{"formula": "Ba₄As₃", "sg": "I4̄3d", "xc": "r²SCAN+rVV10", "hydrostatic bulk modulus [GPa]": 34.7}
{"formula": "Cu₅Au₅Zn₂", "sg": "C2/m", "xc": "DFT (r2SCAN)", "N_3d(EF) of Cu in states/(eV·Cu atom)": 0.099, "N_5d(EF) of Au in states/(eV·Au atom)": 0.068, "N_3d(EF) of Zn in states/(eV·Zn atom)": 0.006}
{"formula": "LiCoPtS4", "sg": "Imma", "xc": "r²SCAN shifted to the HSE06 gap", "calculated energy difference ΔE (absorption onset minus band gap) [eV]": 0.61, "absorption threshold for vertical transitions at α = 10 μm⁻¹ [eV]": 2.55, "α_dir(589 nm) [per μm]": 0.00, "theoretical maximum power conversion efficiency of a 0.5 μm thick solar cell from direct absorption [%]": 12.7}
{"formula": "Tl₂NpGeS₄", "sg": "P2/m", "xc": "r²SCAN+rVV10", "EFG Vzz (Ge) [×10²¹ V/m²]": 1.54, "electric field gradient asymmetry η at the germanium nucleus": 0.14, "magnitude of e²qQ/h at the Ge site [MHz]": 7.30, "highest Ge NQR frequency [MHz]": 1.21}
{"formula": "RbMnAuS2", "sg": "Cmme", "xc": "r²SCAN+rVV10", "Rb 4p electron count per atom (filled states)": 6.0, "rubidium 4p band centre (filled states only, valence band top at zero) [eV]": -11.31, "Mn 3d electron count per atom (filled states)": 5.4, "manganese 3d band centre (filled states only, valence band top at zero) [eV]": -2.63, "Au 5d electron count per atom (filled states)": 9.6, "gold 5d band centre (filled states only, valence band top at zero) [eV]": -3.76}
{"formula": "K₂BaPa₂O₇", "sg": "I4/mmm", "xc": "r²SCAN shifted to the HSE06 gap+SOC", "long-wavelength refractive index": 1.85, "high-frequency dielectric constant": 3.41, "n at 589 nm": 1.88, "optical anisotropy Δn in the long-wavelength limit": 0.043, "Δn(589 nm)": 0.044, "Abbe number": 40}
{"formula": "MgPdAl", "sg": "Pbcm", "xc": "DFT (r2SCAN)", "average volume per atom [Å^3/atom]": 17.1}
{"formula": "Ca₂Pt₄CuSi₃", "sg": "P4̄m2", "xc": "DFT (r2SCAN)", "ρ × λ (worst axis) [×10⁻¹⁶ Ω m²]": 23.2}
{"formula": "LaSc₅In₄", "sg": "P4/mmm", "xc": "DFT (r2SCAN)", "avg. Bader charge (La) [e]": -0.29, "avg. Bader charge (Sc) [e]": 1.15, "avg. Bader charge (In) [e]": -1.36}
{"formula": "Pt₁₅AlSn₄", "sg": "P4/mmm", "xc": "DFT (r2SCAN)", "volume-normalized absorption cross section of a small nanosphere in water (400–700 nm) [μm²/μm³]": 9.6, "volume-normalized absorption cross section of a small nanosphere in water (700–1350 nm) [μm²/μm³]": 2.1}
{"formula": "C₁₀H₈N₂O₈Se₂V₂", "sg": "P1̄", "xc": "r²SCAN+rVV10", "mdh* [mₑ]": 11, "Nv at 300 K [cm^-3]": 8.8e+20, "ΔE to next VB (same spin) [eV]": 0.00}
{"formula": "Mg₂CoH₄", "sg": "Cmcm", "xc": "DFT (r2SCAN)", "m*h,∥c [mₑ]": 1.3, "effective hole mass parallel to a [mₑ]": 2.3, "hole effective mass along the b axis [mₑ]": 3.0}